* amorphous indium-gallium oxide (2:1 In:Ga), O atom (neighbours Ga at 1.91 Å (which has 4 O), In at 2.11 Å (5 O), In at 2.17 Å (6 O), Ga at 2.19 Å (5 O)), defect-free, melt-quenched sample 1, broadened by 1 eV, energy scale aligned to the experimental peak of ZnO: r²SCAN with half a core hole (remark: such values missed their lab check; a learned potential made the glass) peak energy of the O K-edge absorption (5th of 5 peaks) 545.0 eV
* amorphous indium gallium zinc oxide with an atomic ratio of In:Ga:Zn = 4:1:1, O atom (neighbours Ga at 2.01 Å (which has 6 O), In at 2.14 Å (5 O), In at 2.19 Å (6 O)), 1 eV broadening applied, energies calibrated with the experimental ZnO peak, for defect-free quenched realization 5 after reorganising to a lower-energy structure: r²SCAN with a full core hole (remark: such values missed their lab check; a learned potential made the glass) peak energy of the O K-edge absorption (5th of 5 peaks) 546.2 eV